At the r²SCAN level, the V5Ti (100) surface (Cmmm) (4.3 Å slab) shows an electron work function of 4.4 eV.
At the HSE06 level, the (001) surface of Ba2Sr2Ca3 (P-1) (17.4 Å film) shows an electron work function of 2.7 eV.
According to HSE06, the ZnNi3Sc2 (10-10) surface (P63/mmc) (4.3 Å slab) has an electron work function of 3.4 eV.
At the rev-vdW-DF2 level, the Pt3La3P2 (010) surface (Cmcm) (11.0 Å slab) shows an electron work function of 3.7 eV.
At the optB86b-vdW level, As at the Se position (AsSe) (3-fold site) in a sheet of ordered BiSbSe1.5Te1.5 (1/6 substitution) (remark: doubtful) shows an electron work function of 5.4 eV.
According to r2SCAN+SOC, the (001) surface of AgZn4 (C2/m) (16.5 Å film) has an electron work function of 4.2 eV.
At the GAM level, the Al6AuLa2Ge4 (10-11) surface (R-3m) (3.7 Å slab) shows an electron work function of 3.9 eV.
According to PBEsol, the (11-20) surface of Cu4GaTe5 (R3m) (4.2 Å film) has an electron work function of 5.2 eV.
According to MS0, the Ir4LaB4 (001) surface (P42/n) (7.9 Å slab) has an electron work function of 4.3 eV.
According to HSE06, the AuPd5 (100) surface (C2/m) (6.8 Å slab) has an electron work function of 5.4 eV.
At the rev-vdW-DF2 level, a (001) slab of In2Hf (~13 Å thick, outermost In replaced by Zn) shows an electron work function of 4.1 eV.
At the WC level, the (100) surface of In5Sn2Bi4 (P2/m) (8.3 Å film) shows an electron work function of 3.9 eV.
At the SOGGA level, a neutral S-site vacancy (VS) (next to 1 Ni and 2 Ta) in a sheet of Ta2NiS6 (27-atom supercell) shows an electron work function of 5.5 eV.
According to PBEsol, the (010) surface of Ca2Pt2In (C2/c) (11.3 Å film) has an electron work function of 3.4 eV.
At the WC level, a (100) slab of MoTa4 (approximately 11 Å thick, {210} in cubic notation, with nickel replacing the outermost tantalum) shows an electron work function of 4.1 eV.
According to HSE06, the Sn5In (010) surface (Cmmm) (14.4 Å slab) has an electron work function of 4.2 eV.
According to r²SCAN, the Al3RhSc3Si2 (10-10) surface (P-62m) (5.7 Å slab) has an electron work function of 3.6 eV.
According to HSE06, the In2Ti6N (10-10) surface (P-3m1) (5.1 Å slab) has an electron work function of 4.1 eV.
At the HISS level, the NbZr3N4 (11-20) surface (R-3m) (8.0 Å slab) shows an electron work function of 2.8 eV.
According to HSE06, the AlCo2Ir (110) surface (P4/mmm) (5.5 Å slab) has an electron work function of 4.4 eV.
According to r2SCAN+SOC, the Pd5Te (010) surface (C2/m) (11.9 Å slab) has an electron work function of 4.5 eV.
At the HSE06 level, the Ru3VSi2 (110) surface (P4/mmm) (4.1 Å slab) (remark: doubtful) shows an electron work function of 4.6 eV.
According to vdW-DF-cx, the ZnCo2Si (110) surface (Fm-3m) (3.9 Å slab) has an electron work function of 4.7 eV.
At the BEEF-vdW level, the InAg2Zr (110) surface (Fm-3m) (7.1 Å slab) shows an electron work function of 4.5 eV.
According to vdW-DF-cx, the SnZn2Au8 (100) surface (C2/m) (21.2 Å slab) has an electron work function of 4.9 eV.
At the N12 level, the AlZr6N (11-20) surface (R-3) (4.2 Å slab) shows an electron work function of 3.2 eV.
At the PBEsol level, the Ni5Pd2Fe (100) surface (I4/mmm) (5.5 Å slab) shows an electron work function of 5.0 eV.
At the PBEsol level, the Nb2YO6 (010) surface (C2/m) (5.7 Å slab) shows an electron work function of 3.2 eV.
At the r2SCAN+rVV10 level, the Ta2CN (110) surface (Cmc21) (4.1 Å slab) shows an electron work function of 3.2 eV.
At the SG4 level, a (10-10) film of MgAl2B6 (about 14 Å thick ({11-20} on the underlying hexagonal axes)) (remark: doubtful) shows an electron work function of 5.0 eV.
According to HSE06, the ZnNi8Si2 (001) surface (Immm) (5.3 Å slab) (remark: doubtful) has an electron work function of 4.6 eV.
According to HSE06, the (100) surface of Y2Pt2Bi (P4/mbm) (15.8 Å film) has an electron work function of 3.2 eV.